## Ta2Te3 (20-1) [C2/m] grown on RbCl (100) [Fm-3m]
r2SCAN+rVV10 results
closest atomic contact across the interface: 3.60 Å
interfacial dipole shift: 0.289 eV

## LaZn5 (11-21) [P6/mmm] grown on ZrO2 (11-1) [P2_1/c]
r2SCAN+rVV10 results
closest atomic contact across the interface: 2.06 Å
interfacial dipole shift: -0.00829 eV

## Au (110) [Fm-3m] grown on BaTiO3 (100) [P4mm], fit 4
r2SCAN+rVV10 results
closest atomic contact across the interface: 2.29 Å
interfacial dipole shift: 3.14 eV

## Zr3AlN (001) [Cmcm] grown on GaN (11-20) [P6_3mc]
r2SCAN+rVV10 results
closest atomic contact across the interface: 2.12 Å
interfacial dipole shift: -0.602 eV

## NiSb (0001) [P6_3/mmc] grown on CdBr2 (0001) [P6_3mc] [4H polytype]
r2SCAN+rVV10 results
closest atomic contact across the interface: 2.32 Å
interfacial dipole shift: 0.496 eV

## I4/mcm TiSb2(112) on P63mc AlN(0001)A, fit 3
r2SCAN+rVV10 results
closest atomic contact across the interface: 1.83 Å
interfacial dipole shift: 0.00564 eV

## Mo3B2 (110) [P4/mbm] grown on SrCl2 (111) [Fm-3m]
r2SCAN+rVV10 results
closest atomic contact across the interface: 2.55 Å
interfacial dipole shift: 1.21 eV

## Fm-3m Au(111) on Fm-3m HgF2(111)
r2SCAN+rVV10 results
closest atomic contact across the interface: 2.38 Å
interfacial dipole shift: -1.23 eV

## ScPt3 (100) [Pm-3m] grown on CsGeI3 (11-20) [R3m], fit 2
r2SCAN+rVV10 results
closest atomic contact across the interface: 2.37 Å
interfacial dipole shift: -0.312 eV

## K (110) [Im-3m] grown on CdF2 (111) [Fm-3m], fit 3
r2SCAN+rVV10 results
closest atomic contact across the interface: 2.49 Å
interfacial dipole shift: -1.88 eV

## ZrAl3 (101) [I4/mmm] grown on BeS (110) [F-43m]
r2SCAN+rVV10 results
closest atomic contact across the interface: 2.38 Å
interfacial dipole shift: -0.399 eV

## Ti2C (111) [Fd-3m] grown on AlGaN2 (010) [Pmc2_1] [wurtzite (10-10)]
r2SCAN+rVV10 results
closest atomic contact across the interface: 1.97 Å
interfacial dipole shift: 0.440 eV